Relaxed structures from a DFT study of the etch step (*N)3SiF + H2O(g) → (*N)2SiF(OH) + *NH (H2O breaking the Si-N back bond) on β-Si3N4(10-10) with 4.5 NH2 and 4.5 NH per nm²

They can include metastable forms, forms that only their symmetry keeps from distorting, and reference structures, such as a clean host or a free molecule. Many lattices were held, and may come from another functional. Learned potentials proposed many of the starting structures, and made any amorphous part.

A slab (1 F, 30 H, 53 N, 1 O and 36 Si atoms), relaxed in r2SCAN+rVV10 with the first 48 atoms held:
121
Lattice="11.5584 0 0 -1.5723 11.451 0 0 0 25" pbc="T T F"
H 10.957 0.417 6
H 8.768 2.325 6
H 6.58 4.234 6
H 4.391 6.142 6
H 2.203 8.051 6
H 0.014 9.96 6
H 4.838 0.961 7.159
H 2.649 2.869 7.159
H 0.461 4.778 7.159
H 9.831 6.686 7.159
H 7.642 8.595 7.159
H 5.454 10.504 7.159
Si 10.872 0.317 7.477
Si 8.683 2.225 7.477
Si 6.495 4.134 7.477
Si 4.306 6.042 7.477
Si 2.118 7.951 7.477
Si -0.071 9.859 7.477
N 5.232 0.477 7.955
N 9.247 0.663 7.975
N 3.044 2.386 7.955
N 7.058 2.571 7.975
N 0.855 4.294 7.955
N 4.87 4.48 7.975
N 10.225 6.203 7.955
N 2.681 6.388 7.975
N 8.037 8.111 7.955
N 0.493 8.297 7.975
N 5.848 10.02 7.955
N 9.863 10.205 7.975
N 0.355 1.511 8.179
N 9.725 3.42 8.179
N 7.536 5.328 8.179
N 5.348 7.237 8.179
N 3.159 9.145 8.179
N 0.971 11.054 8.179
Si 1.998 1.187 8.629
Si -0.191 3.095 8.629
Si 9.18 5.003 8.629
Si 6.991 6.912 8.629
Si 4.803 8.82 8.629
Si 2.614 10.729 8.629
Si 6.138 1.516 8.997
Si 3.95 3.425 8.997
Si 1.761 5.333 8.997
Si -0.427 7.242 8.997
Si 8.943 9.15 8.997
Si 6.754 11.059 8.997
N 7.254 0.595 9.947
N 5.064 2.503 9.95
N 2.874 4.414 9.948
N 0.687 6.326 9.943
N 10.059 8.238 9.946
N 7.872 10.144 9.949
N 2.106 1.271 10.349
N -0.075 3.179 10.356
N 9.299 5.09 10.359
N 7.109 6.997 10.359
N 4.933 8.919 10.354
N 2.739 10.831 10.351
Si 3.251 0.377 11.297
Si 1.053 2.267 11.306
Si 10.417 4.168 11.308
Si 8.23 6.08 11.312
Si 6.047 7.996 11.313
Si 3.873 9.918 11.298
Si 7.384 0.741 11.673
Si 5.186 2.64 11.681
Si 2.998 4.535 11.677
Si 0.807 6.441 11.665
Si 10.173 8.365 11.672
Si 7.998 10.279 11.678
N 9.021 0.408 12.148
N 6.83 2.317 12.141
N 2.44 6.118 12.143
N 0.259 8.023 12.141
N 4.635 4.221 12.159
N 9.639 9.944 12.161
N 4.14 1.438 12.291
N 1.943 3.342 12.299
N -0.24 5.243 12.31
N 9.15 7.144 12.302
N 2.961 8.868 12.344
N 6.973 9.054 12.285
N 0.772 10.77 12.339
N 4.777 10.978 12.276
N 0.161 1.231 12.374
N 9.529 3.138 12.38
N 7.337 5.048 12.383
N 5.141 6.966 12.384
Si 1.335 9.213 12.74
Si 3.505 7.291 12.829
Si -0.845 11.123 12.842
Si 10.092 1.565 12.852
Si 7.899 3.47 12.853
Si 5.708 5.386 12.861
H 0.155 4.766 13.112
H 9.514 6.691 13.132
H 2.116 3.015 13.247
H 7.167 8.724 13.221
H 3.853 1.49 13.265
H 4.653 10.909 13.276
F 1.24 9.082 14.355
N 3.362 7.066 14.541
N 10.078 1.32 14.564
N 7.836 3.207 14.562
N 5.648 5.161 14.576
N -0.768 11.075 14.58
H 1.862 1.039 14.891
O 2.426 1.863 14.896
H 6.922 3.441 14.944
H 2.407 7.012 14.873
H 9.172 1.539 14.97
H 4.75 5.464 14.95
H -0.302 10.263 14.966
H 9.884 11.225 15.015
H 10.787 1.858 15.054
H 8.535 3.723 15.086
H 6.376 5.664 15.072
H 3.843 7.756 15.109
H 2.833 1.907 15.766

A slab (1 F, 30 H, 53 N, 1 O and 36 Si atoms), relaxed in r2SCAN+rVV10 with the first 48 atoms held:
121
Lattice="11.5584 0 0 -1.5723 11.451 0 0 0 25" pbc="T T F"
H 10.957 0.417 6
H 8.768 2.325 6
H 6.58 4.234 6
H 4.391 6.142 6
H 2.203 8.051 6
H 0.014 9.96 6
H 4.838 0.961 7.159
H 2.649 2.869 7.159
H 0.461 4.778 7.159
H 9.831 6.686 7.159
H 7.642 8.595 7.159
H 5.454 10.504 7.159
Si 10.872 0.317 7.477
Si 8.683 2.225 7.477
Si 6.495 4.134 7.477
Si 4.306 6.042 7.477
Si 2.118 7.951 7.477
Si -0.071 9.859 7.477
N 5.232 0.477 7.955
N 9.247 0.663 7.975
N 3.044 2.386 7.955
N 7.058 2.571 7.975
N 0.855 4.294 7.955
N 4.87 4.48 7.975
N 10.225 6.203 7.955
N 2.681 6.388 7.975
N 8.037 8.111 7.955
N 0.493 8.297 7.975
N 5.848 10.02 7.955
N 9.863 10.205 7.975
N 0.355 1.511 8.179
N 9.725 3.42 8.179
N 7.536 5.328 8.179
N 5.348 7.237 8.179
N 3.159 9.145 8.179
N 0.971 11.054 8.179
Si 1.998 1.187 8.629
Si -0.191 3.095 8.629
Si 9.18 5.003 8.629
Si 6.991 6.912 8.629
Si 4.803 8.82 8.629
Si 2.614 10.729 8.629
Si 6.138 1.516 8.997
Si 3.95 3.425 8.997
Si 1.761 5.333 8.997
Si -0.427 7.242 8.997
Si 8.943 9.15 8.997
Si 6.754 11.059 8.997
N 7.247 0.594 9.949
N 5.054 2.499 9.948
N 2.871 4.405 9.941
N 0.691 6.329 9.935
N 10.063 8.24 9.94
N 7.87 10.147 9.942
N 2.098 1.247 10.371
N -0.066 3.18 10.365
N 9.315 5.104 10.356
N 7.127 7.012 10.357
N 4.935 8.915 10.352
N 2.705 10.793 10.361
Si 3.276 0.389 11.277
Si 1.04 2.264 11.326
Si 10.444 4.208 11.315
Si 8.264 6.115 11.314
Si 6.057 8 11.31
Si 3.848 9.871 11.314
Si 7.373 0.729 11.676
Si 5.199 2.652 11.675
Si 3.003 4.541 11.663
Si 0.84 6.531 11.654
Si 10.262 8.392 11.663
Si 8.005 10.284 11.662
N 9.018 0.414 12.146
N 6.831 2.318 12.145
N 4.644 4.226 12.139
N 2.458 6.106 12.126
N 0.364 8.148 12.085
N 9.664 9.973 12.099
N 4.155 1.43 12.318
N 1.971 3.324 12.301
N -0.2 5.296 12.286
N 9.198 7.184 12.288
N 2.966 8.805 12.322
N 6.974 9.073 12.284
N 4.739 10.98 12.278
N 0.145 1.255 12.423
N 9.54 3.171 12.384
N 7.358 5.07 12.375
N 5.162 6.962 12.375
N 0.795 10.874 12.557
Si 7.904 3.492 12.846
Si 5.724 5.393 12.848
Si 3.521 7.272 12.811
Si 10.065 1.592 12.862
Si -0.947 11.132 12.915
H 4.571 0.939 13.105
H 0.136 4.878 13.146
H 2.288 2.914 13.171
H 9.496 6.777 13.166
H 7.138 8.771 13.235
Si 1.472 9.215 13.156
H 4.758 10.757 13.266
H 1.168 11.374 13.379
O 2.402 10.166 14.33
N 3.327 7.065 14.521
F 0.681 8.551 14.467
N 10.019 1.343 14.573
N 7.82 3.227 14.553
N 5.648 5.168 14.562
N -0.883 11.005 14.625
H 2.394 6.81 14.819
H 6.9 3.454 14.925
H 4.763 5.514 14.931
H 9.095 1.525 14.956
H -0.632 10.092 14.987
H 10.682 1.922 15.08
H 8.509 3.745 15.088
H 6.39 5.654 15.057
H 3.633 7.846 15.091
H 9.819 11.335 15.063
H 1.938 10.27 15.166

A slab (1 F, 30 H, 53 N, 1 O and 36 Si atoms), relaxed in r2SCAN+rVV10 with the first 48 atoms held:
121
Lattice="11.5584 0 0 -1.5723 11.451 0 0 0 25" pbc="T T F"
H 10.957 0.417 6
H 8.768 2.325 6
H 6.58 4.234 6
H 4.391 6.142 6
H 2.203 8.051 6
H 0.014 9.96 6
H 4.838 0.961 7.159
H 2.649 2.869 7.159
H 0.461 4.778 7.159
H 9.831 6.686 7.159
H 7.642 8.595 7.159
H 5.454 10.504 7.159
Si 10.872 0.317 7.477
Si 8.683 2.225 7.477
Si 6.495 4.134 7.477
Si 4.306 6.042 7.477
Si 2.118 7.951 7.477
Si -0.071 9.859 7.477
N 5.232 0.477 7.955
N 9.247 0.663 7.975
N 3.044 2.386 7.955
N 7.058 2.571 7.975
N 0.855 4.294 7.955
N 4.87 4.48 7.975
N 10.225 6.203 7.955
N 2.681 6.388 7.975
N 8.037 8.111 7.955
N 0.493 8.297 7.975
N 5.848 10.02 7.955
N 9.863 10.205 7.975
N 0.355 1.511 8.179
N 9.725 3.42 8.179
N 7.536 5.328 8.179
N 5.348 7.237 8.179
N 3.159 9.145 8.179
N 0.971 11.054 8.179
Si 1.998 1.187 8.629
Si -0.191 3.095 8.629
Si 9.18 5.003 8.629
Si 6.991 6.912 8.629
Si 4.803 8.82 8.629
Si 2.614 10.729 8.629
Si 6.138 1.516 8.997
Si 3.95 3.425 8.997
Si 1.761 5.333 8.997
Si -0.427 7.242 8.997
Si 8.943 9.15 8.997
Si 6.754 11.059 8.997
N 7.256 0.603 9.949
N 5.063 2.506 9.945
N 2.874 4.41 9.946
N 0.683 6.321 9.948
N 10.058 8.233 9.945
N 7.871 10.146 9.947
N 2.123 1.287 10.353
N -0.089 3.165 10.353
N 9.295 5.087 10.356
N 7.109 6.998 10.361
N 4.931 8.911 10.356
N 2.747 10.829 10.353
Si 3.255 0.379 11.298
Si 1.052 2.267 11.308
Si 10.416 4.166 11.306
Si 8.227 6.074 11.308
Si 6.042 7.991 11.313
Si 3.871 9.913 11.301
Si 7.385 0.738 11.678
Si 5.195 2.65 11.67
Si 2.994 4.535 11.675
Si 0.802 6.431 11.674
Si 10.174 8.351 11.667
Si 7.99 10.274 11.674
N 6.829 2.317 12.144
N 4.64 4.228 12.133
N 2.438 6.113 12.149
N 9.628 9.925 12.145
N 9.024 0.401 12.162
N 0.256 8.02 12.152
N 4.166 1.433 12.278
N 1.947 3.34 12.285
N -0.253 5.244 12.301
N 9.131 7.148 12.311
N 2.957 8.862 12.343
N 6.957 9.056 12.308
N 0.772 10.777 12.341
N 4.783 10.966 12.297
N 0.161 1.219 12.373
N 9.519 3.138 12.372
N 7.333 5.048 12.379
N 5.138 6.964 12.386
Si 3.501 7.286 12.833
Si 1.332 9.214 12.756
Si -0.866 11.101 12.822
Si 10.094 1.583 12.86
Si 7.895 3.474 12.853
Si 5.703 5.383 12.853
H 9.529 6.666 13.11
H 7.343 8.588 13.12
H -0.062 4.899 13.241
H 5.087 10.557 13.171
H 4.246 1.201 13.258
H 1.71 3.356 13.273
F 1.245 9.096 14.365
N 3.352 7.061 14.544
N -1.017 10.903 14.539
N 10.144 1.566 14.593
N 7.852 3.235 14.563
N 5.634 5.143 14.566
H -1.079 9.938 14.839
H 10.606 0.729 14.948
H -0.329 2.939 14.886
O 0.29 3.729 14.898
H 4.732 5.439 14.937
H 2.395 6.981 14.865
H 9.232 1.716 15.016
H 6.94 3.46 14.955
H 8.555 3.768 15.066
H 6.352 5.652 15.071
H 3.81 7.759 15.12
H -0.287 11.345 15.087
H 0.554 3.843 15.815

A slab (1 F, 30 H, 53 N, 1 O and 36 Si atoms), relaxed in r2SCAN+rVV10 with the first 48 atoms held:
121
Lattice="11.5584 0 0 -1.5723 11.451 0 0 0 25" pbc="T T F"
H 10.957 0.417 6
H 8.768 2.325 6
H 6.58 4.234 6
H 4.391 6.142 6
H 2.203 8.051 6
H 0.014 9.96 6
H 4.838 0.961 7.159
H 2.649 2.869 7.159
H 0.461 4.778 7.159
H 9.831 6.686 7.159
H 7.642 8.595 7.159
H 5.454 10.504 7.159
Si 10.872 0.317 7.477
Si 8.683 2.225 7.477
Si 6.495 4.134 7.477
Si 4.306 6.042 7.477
Si 2.118 7.951 7.477
Si -0.071 9.859 7.477
N 5.232 0.477 7.955
N 9.247 0.663 7.975
N 3.044 2.386 7.955
N 7.058 2.571 7.975
N 0.855 4.294 7.955
N 4.87 4.48 7.975
N 10.225 6.203 7.955
N 2.681 6.388 7.975
N 8.037 8.111 7.955
N 0.493 8.297 7.975
N 5.848 10.02 7.955
N 9.863 10.205 7.975
N 0.355 1.511 8.179
N 9.725 3.42 8.179
N 7.536 5.328 8.179
N 5.348 7.237 8.179
N 3.159 9.145 8.179
N 0.971 11.054 8.179
Si 1.998 1.187 8.629
Si -0.191 3.095 8.629
Si 9.18 5.003 8.629
Si 6.991 6.912 8.629
Si 4.803 8.82 8.629
Si 2.614 10.729 8.629
Si 6.138 1.516 8.997
Si 3.95 3.425 8.997
Si 1.761 5.333 8.997
Si -0.427 7.242 8.997
Si 8.943 9.15 8.997
Si 6.754 11.059 8.997
N 7.251 0.598 9.945
N 5.061 2.505 9.946
N 2.873 4.412 9.948
N 0.684 6.324 9.944
N 10.059 8.238 9.947
N 7.872 10.146 9.948
N 2.119 1.274 10.351
N -0.075 3.174 10.354
N 9.302 5.087 10.359
N 7.113 6.993 10.361
N 4.936 8.91 10.355
N 2.746 10.822 10.352
Si 3.253 0.37 11.296
Si 1.054 2.263 11.307
Si 10.417 4.16 11.308
Si 8.231 6.073 11.313
Si 6.048 7.989 11.313
Si 3.874 9.909 11.299
Si 7.38 0.736 11.671
Si 5.19 2.644 11.673
Si 2.994 4.529 11.678
Si 0.805 6.433 11.667
Si 10.172 8.362 11.673
Si 7.995 10.275 11.678
N 6.827 2.315 12.134
N 4.637 4.221 12.149
N 2.437 6.111 12.147
N 0.257 8.017 12.143
N 9.012 0.4 12.15
N 9.635 9.939 12.163
N 4.15 1.434 12.281
N 1.942 3.338 12.294
N -0.248 5.241 12.312
N 9.141 7.145 12.309
N 2.962 8.854 12.337
N 6.964 9.052 12.304
N 0.777 10.763 12.339
N 4.775 10.97 12.291
N 0.154 1.219 12.358
N 9.528 3.128 12.377
N 7.34 5.041 12.385
N 5.143 6.957 12.382
Si 1.338 9.203 12.739
Si 3.507 7.279 12.828
Si -0.844 11.119 12.844
Si 10.091 1.555 12.854
Si 7.9 3.462 12.853
Si 5.709 5.378 12.858
H 0.123 4.779 13.135
H 9.537 6.67 13.112
H 7.323 8.605 13.139
H 5.024 10.612 13.204
H 4.22 1.198 13.261
H 2.033 3.055 13.27
F 1.252 9.075 14.354
N 3.371 7.06 14.541
N 10.084 1.3 14.558
N 7.836 3.188 14.558
N 5.648 5.148 14.571
N -0.764 11.073 14.577
H 6.93 3.436 14.949
H 4.749 5.442 14.949
H 2.418 7.04 14.882
H 1.44 1.283 14.969
H 9.177 1.489 14.975
H -0.214 10.319 14.97
H 9.886 11.149 15.025
H 10.793 1.836 15.053
O 1.613 2.252 15.111
H 8.554 3.669 15.088
H 6.373 5.651 15.072
H 3.883 7.731 15.104
H 2.236 2.293 15.842

A slab (1 F, 30 H, 53 N, 1 O and 36 Si atoms), relaxed in r2SCAN+rVV10 with the first 48 atoms held:
121
Lattice="11.5584 0 0 -1.5723 11.451 0 0 0 25" pbc="T T F"
H 10.957 0.417 6
H 8.768 2.325 6
H 6.58 4.234 6
H 4.391 6.142 6
H 2.203 8.051 6
H 0.014 9.96 6
H 4.838 0.961 7.159
H 2.649 2.869 7.159
H 0.461 4.778 7.159
H 9.831 6.686 7.159
H 7.642 8.595 7.159
H 5.454 10.504 7.159
Si 10.872 0.317 7.477
Si 8.683 2.225 7.477
Si 6.495 4.134 7.477
Si 4.306 6.042 7.477
Si 2.118 7.951 7.477
Si -0.071 9.859 7.477
N 5.232 0.477 7.955
N 9.247 0.663 7.975
N 3.044 2.386 7.955
N 7.058 2.571 7.975
N 0.855 4.294 7.955
N 4.87 4.48 7.975
N 10.225 6.203 7.955
N 2.681 6.388 7.975
N 8.037 8.111 7.955
N 0.493 8.297 7.975
N 5.848 10.02 7.955
N 9.863 10.205 7.975
N 0.355 1.511 8.179
N 9.725 3.42 8.179
N 7.536 5.328 8.179
N 5.348 7.237 8.179
N 3.159 9.145 8.179
N 0.971 11.054 8.179
Si 1.998 1.187 8.629
Si -0.191 3.095 8.629
Si 9.18 5.003 8.629
Si 6.991 6.912 8.629
Si 4.803 8.82 8.629
Si 2.614 10.729 8.629
Si 6.138 1.516 8.997
Si 3.95 3.425 8.997
Si 1.761 5.333 8.997
Si -0.427 7.242 8.997
Si 8.943 9.15 8.997
Si 6.754 11.059 8.997
N 7.252 0.595 9.945
N 2.873 4.413 9.949
N 0.684 6.324 9.944
N 10.059 8.238 9.948
N 7.873 10.143 9.945
N 5.069 2.506 9.953
N 2.736 10.83 10.35
N 2.102 1.269 10.35
N -0.078 3.175 10.356
N 9.298 5.084 10.359
N 7.11 6.999 10.357
N 4.939 8.926 10.355
Si 3.252 0.38 11.297
Si 1.052 2.268 11.307
Si 10.415 4.162 11.31
Si 8.226 6.077 11.309
Si 6.046 7.995 11.312
Si 3.872 9.92 11.296
Si 7.379 0.747 11.667
Si 5.194 2.641 11.688
Si 2.995 4.532 11.678
Si 0.805 6.437 11.666
Si 10.173 8.36 11.675
Si 7.995 10.266 11.671
N 9.015 0.393 12.124
N 2.437 6.116 12.144
N 0.258 8.021 12.144
N 6.843 2.321 12.161
N 4.63 4.217 12.161
N 9.635 9.941 12.168
N 4.146 1.434 12.293
N 1.942 3.339 12.298
N -0.247 5.245 12.304
N 9.141 7.144 12.305
N 2.959 8.868 12.337
N 6.975 9.046 12.298
N 0.768 10.769 12.334
N 4.777 10.98 12.273
N 0.155 1.233 12.38
N 9.533 3.124 12.384
N 7.323 5.047 12.363
N 5.134 6.962 12.37
Si 1.334 9.213 12.736
Si 10.076 1.546 12.822
Si 3.504 7.289 12.824
Si -0.847 11.123 12.845
Si 7.911 3.499 12.883
Si 5.703 5.386 12.853
H 9.5 6.684 13.134
H 0.079 4.816 13.161
H 7.306 8.616 13.152
H 3.84 1.505 13.261
H 2.103 3.027 13.254
H 4.617 10.935 13.269
F 1.247 9.085 14.352
N 9.978 1.209 14.518
N 3.367 7.07 14.536
N 7.938 3.496 14.596
N 5.656 5.173 14.566
N -0.741 11.077 14.583
H 9.116 0.844 14.895
H 1.901 1.05 14.888
O 2.479 1.862 14.885
H 2.415 7.034 14.878
H 8.528 2.819 15.049
H 4.765 5.471 14.955
H -0.257 10.272 14.962
H 9.919 11.211 15.034
H 7.05 3.625 15.064
H 6.4 5.66 15.055
H 3.87 7.747 15.099
H 10.473 1.781 15.19
H 2.897 1.902 15.749

A slab (1 F, 30 H, 53 N, 1 O and 36 Si atoms), relaxed in r2SCAN+rVV10 with the first 48 atoms held:
121
Lattice="11.5584 0 0 -1.5723 11.451 0 0 0 25" pbc="T T F"
H 10.957 0.417 6
H 8.768 2.325 6
H 6.58 4.234 6
H 4.391 6.142 6
H 2.203 8.051 6
H 0.014 9.96 6
H 4.838 0.961 7.159
H 2.649 2.869 7.159
H 0.461 4.778 7.159
H 9.831 6.686 7.159
H 7.642 8.595 7.159
H 5.454 10.504 7.159
Si 10.872 0.317 7.477
Si 8.683 2.225 7.477
Si 6.495 4.134 7.477
Si 4.306 6.042 7.477
Si 2.118 7.951 7.477
Si -0.071 9.859 7.477
N 5.232 0.477 7.955
N 9.247 0.663 7.975
N 3.044 2.386 7.955
N 7.058 2.571 7.975
N 0.855 4.294 7.955
N 4.87 4.48 7.975
N 10.225 6.203 7.955
N 2.681 6.388 7.975
N 8.037 8.111 7.955
N 0.493 8.297 7.975
N 5.848 10.02 7.955
N 9.863 10.205 7.975
N 0.355 1.511 8.179
N 9.725 3.42 8.179
N 7.536 5.328 8.179
N 5.348 7.237 8.179
N 3.159 9.145 8.179
N 0.971 11.054 8.179
Si 1.998 1.187 8.629
Si -0.191 3.095 8.629
Si 9.18 5.003 8.629
Si 6.991 6.912 8.629
Si 4.803 8.82 8.629
Si 2.614 10.729 8.629
Si 6.138 1.516 8.997
Si 3.95 3.425 8.997
Si 1.761 5.333 8.997
Si -0.427 7.242 8.997
Si 8.943 9.15 8.997
Si 6.754 11.059 8.997
N 7.252 0.594 9.946
N 5.063 2.502 9.949
N 2.874 4.414 9.948
N 0.686 6.325 9.943
N 10.059 8.238 9.946
N 7.872 10.145 9.948
N 2.105 1.267 10.349
N -0.076 3.176 10.356
N 9.3 5.088 10.36
N 7.111 6.995 10.36
N 4.935 8.916 10.355
N 2.741 10.83 10.352
Si 3.251 0.375 11.297
Si 1.053 2.265 11.306
Si 10.417 4.165 11.309
Si 8.23 6.078 11.313
Si 6.048 7.994 11.314
Si 3.874 9.917 11.298
Si 7.385 0.74 11.67
Si 5.185 2.639 11.679
Si 2.998 4.533 11.676
Si 0.807 6.439 11.664
Si 10.173 8.364 11.672
Si 7.998 10.278 11.677
N 9.021 0.407 12.145
N 6.83 2.317 12.134
N 2.44 6.116 12.142
N 0.26 8.021 12.142
N 4.635 4.22 12.157
N 9.638 9.943 12.162
N 4.138 1.439 12.29
N 1.943 3.341 12.297
N -0.241 5.243 12.31
N 9.15 7.144 12.306
N 2.964 8.865 12.344
N 6.975 9.052 12.292
N 0.773 10.767 12.338
N 4.78 10.976 12.275
N 0.161 1.228 12.374
N 9.531 3.135 12.383
N 7.339 5.046 12.385
N 5.143 6.962 12.384
Si 1.337 9.21 12.741
Si 3.506 7.287 12.828
Si -0.844 11.12 12.845
Si 10.093 1.561 12.852
Si 7.899 3.466 12.852
Si 5.709 5.382 12.86
H 0.152 4.768 13.114
H 9.542 6.671 13.112
H 2.112 3.017 13.248
H 7.243 8.672 13.189
H 3.848 1.493 13.262
H 4.733 10.845 13.275
F 1.245 9.079 14.355
N 3.363 7.061 14.539
N 10.077 1.304 14.561
N 7.833 3.194 14.559
N 5.647 5.153 14.575
N -0.759 11.072 14.582
H 1.851 1.057 14.896
O 2.388 1.897 14.907
H 6.919 3.425 14.941
H 2.41 6.987 14.873
H 9.168 1.504 14.969
H 4.75 5.459 14.95
H -0.285 10.265 14.967
H 9.894 11.216 15.022
H 10.777 1.848 15.058
H 8.532 3.706 15.088
H 6.376 5.654 15.072
H 3.836 7.753 15.111
H 2.882 1.891 15.731

A slab (1 F, 30 H, 53 N, 1 O and 36 Si atoms), relaxed in r2SCAN+rVV10 with the first 48 atoms held:
121
Lattice="11.5584 0 0 -1.5723 11.451 0 0 0 25" pbc="T T F"
H 10.957 0.417 6
H 8.768 2.325 6
H 6.58 4.234 6
H 4.391 6.142 6
H 2.203 8.051 6
H 0.014 9.96 6
H 4.838 0.961 7.159
H 2.649 2.869 7.159
H 0.461 4.778 7.159
H 9.831 6.686 7.159
H 7.642 8.595 7.159
H 5.454 10.504 7.159
Si 10.872 0.317 7.477
Si 8.683 2.225 7.477
Si 6.495 4.134 7.477
Si 4.306 6.042 7.477
Si 2.118 7.951 7.477
Si -0.071 9.859 7.477
N 5.232 0.477 7.955
N 9.247 0.663 7.975
N 3.044 2.386 7.955
N 7.058 2.571 7.975
N 0.855 4.294 7.955
N 4.87 4.48 7.975
N 10.225 6.203 7.955
N 2.681 6.388 7.975
N 8.037 8.111 7.955
N 0.493 8.297 7.975
N 5.848 10.02 7.955
N 9.863 10.205 7.975
N 0.355 1.511 8.179
N 9.725 3.42 8.179
N 7.536 5.328 8.179
N 5.348 7.237 8.179
N 3.159 9.145 8.179
N 0.971 11.054 8.179
Si 1.998 1.187 8.629
Si -0.191 3.095 8.629
Si 9.18 5.003 8.629
Si 6.991 6.912 8.629
Si 4.803 8.82 8.629
Si 2.614 10.729 8.629
Si 6.138 1.516 8.997
Si 3.95 3.425 8.997
Si 1.761 5.333 8.997
Si -0.427 7.242 8.997
Si 8.943 9.15 8.997
Si 6.754 11.059 8.997
N 7.258 0.604 9.936
N 5.068 2.515 9.938
N 2.875 4.42 9.943
N 0.683 6.323 9.933
N 10.051 8.229 9.938
N 7.871 10.143 9.943
N 2.117 1.254 10.364
N -0.068 3.161 10.365
N 9.3 5.081 10.37
N 7.095 6.987 10.365
N 4.912 8.894 10.365
N 2.743 10.816 10.361
Si 3.279 0.392 11.313
Si 1.066 2.26 11.323
Si 10.421 4.155 11.32
Si 8.214 6.07 11.319
Si 6.043 7.992 11.331
Si 3.892 9.923 11.315
Si 0.806 6.431 11.649
Si 7.409 0.764 11.652
Si 5.222 2.677 11.656
Si 3.018 4.573 11.664
Si 10.144 8.344 11.656
Si 8.011 10.288 11.666
N 9.045 0.421 12.115
N 6.856 2.34 12.117
N 4.652 4.249 12.13
N 2.454 6.16 12.122
N 0.183 7.952 12.123
N 9.661 9.948 12.138
N 4.181 1.483 12.277
N 1.974 3.355 12.304
N -0.203 5.202 12.318
N 9.092 7.151 12.322
N 6.979 9.071 12.286
N 4.804 11.012 12.262
N 0.2 1.22 12.419
N 9.55 3.128 12.411
N 7.341 5.044 12.407
N 5.146 6.98 12.427
N 3.056 8.964 12.519
N 0.882 10.871 12.508
Si 10.114 1.547 12.867
Si 7.916 3.471 12.872
Si 5.712 5.395 12.878
Si 3.498 7.325 12.878
Si -0.798 11.083 12.851
H 0.265 4.666 13.041
H 2.36 2.899 13.122
H 9.554 6.639 13.068
H 0.293 8.05 13.137
H 4.375 1.159 13.217
H 7.257 8.686 13.18
H 4.908 10.757 13.234
Si 1.917 9.851 13.457
F 2.77 10.86 14.394
O 1.087 8.945 14.534
N 10.037 1.226 14.565
N 7.84 3.183 14.574
N 5.63 5.123 14.583
N 3.348 7.029 14.578
N -0.858 10.768 14.579
H 0.252 9.456 14.77
H 9.119 1.446 14.944
H 2.395 7.082 14.921
H 9.745 10.802 14.927
H 6.926 3.41 14.959
H 4.723 5.397 14.957
H 1.235 0.008 15.115
H 10.728 1.722 15.119
H 8.544 3.676 15.113
H 6.343 5.618 15.109
H 3.911 7.638 15.164

A slab (1 F, 30 H, 53 N, 1 O and 36 Si atoms), relaxed in r2SCAN+rVV10 with the first 48 atoms held:
121
Lattice="11.5584 0 0 -1.5723 11.451 0 0 0 25" pbc="T T F"
H 10.957 0.417 6
H 8.768 2.325 6
H 6.58 4.234 6
H 4.391 6.142 6
H 2.203 8.051 6
H 0.014 9.96 6
H 4.838 0.961 7.159
H 2.649 2.869 7.159
H 0.461 4.778 7.159
H 9.831 6.686 7.159
H 7.642 8.595 7.159
H 5.454 10.504 7.159
Si 10.872 0.317 7.477
Si 8.683 2.225 7.477
Si 6.495 4.134 7.477
Si 4.306 6.042 7.477
Si 2.118 7.951 7.477
Si -0.071 9.859 7.477
N 5.232 0.477 7.955
N 9.247 0.663 7.975
N 3.044 2.386 7.955
N 7.058 2.571 7.975
N 0.855 4.294 7.955
N 4.87 4.48 7.975
N 10.225 6.203 7.955
N 2.681 6.388 7.975
N 8.037 8.111 7.955
N 0.493 8.297 7.975
N 5.848 10.02 7.955
N 9.863 10.205 7.975
N 0.355 1.511 8.179
N 9.725 3.42 8.179
N 7.536 5.328 8.179
N 5.348 7.237 8.179
N 3.159 9.145 8.179
N 0.971 11.054 8.179
Si 1.998 1.187 8.629
Si -0.191 3.095 8.629
Si 9.18 5.003 8.629
Si 6.991 6.912 8.629
Si 4.803 8.82 8.629
Si 2.614 10.729 8.629
Si 6.138 1.516 8.997
Si 3.95 3.425 8.997
Si 1.761 5.333 8.997
Si -0.427 7.242 8.997
Si 8.943 9.15 8.997
Si 6.754 11.059 8.997
N 7.262 0.61 9.94
N 5.067 2.51 9.934
N 2.873 4.419 9.943
N 0.687 6.324 9.941
N 10.051 8.226 9.935
N 7.872 10.145 9.944
N 2.11 1.251 10.364
N -0.075 3.157 10.364
N 9.294 5.083 10.368
N 7.094 6.995 10.362
N 4.915 8.9 10.365
N 2.743 10.818 10.359
Si 3.263 0.38 11.311
Si 1.049 2.245 11.327
Si 10.412 4.151 11.317
Si 8.207 6.073 11.314
Si 6.05 8.004 11.328
Si 3.901 9.94 11.312
Si 5.217 2.655 11.649
Si 7.427 0.771 11.661
Si 3.004 4.555 11.663
Si 0.802 6.424 11.661
Si 10.142 8.34 11.653
Si 8.016 10.296 11.672
N 9.059 0.429 12.129
N 6.847 2.34 12.137
N 4.639 4.223 12.114
N 2.458 6.147 12.148
N 0.179 7.946 12.131
N 9.66 9.935 12.134
N 4.174 1.466 12.277
N 1.961 3.345 12.298
N -0.213 5.197 12.316
N 9.087 7.149 12.322
N 6.979 9.076 12.296
N 4.816 11.02 12.263
N 0.189 1.212 12.423
N 9.525 3.136 12.394
N 7.307 5.054 12.388
N 5.144 6.983 12.422
N 3.065 8.987 12.515
N 0.86 10.852 12.496
Si 5.671 5.39 12.838
Si 10.114 1.581 12.91
Si 7.904 3.494 12.866
Si 3.49 7.352 12.854
Si -0.823 11.08 12.871
H 2.3 2.91 13.147
H 0.2 4.684 13.088
H 9.553 6.629 13.06
H 0.274 8.06 13.145
H 7.319 8.642 13.145
H 4.399 1.114 13.2
H 4.944 10.74 13.226
Si 1.894 9.861 13.451
F 2.743 10.877 14.387
N 5.375 5.153 14.526
O 1.138 8.899 14.532
N 10.099 1.506 14.619
N 7.884 3.285 14.578
N 3.211 7.246 14.587
N -1.016 10.872 14.579
H 5.012 4.267 14.841
H 1.781 8.156 14.765
H 3.32 6.298 14.931
H -0.993 9.91 14.893
H 10.613 0.704 14.975
H 9.186 1.583 15.047
H 7.059 3.595 15.068
H 8.713 3.617 15.056
H 3.873 7.812 15.113
H 5.915 5.616 15.243
H -0.361 11.391 15.155
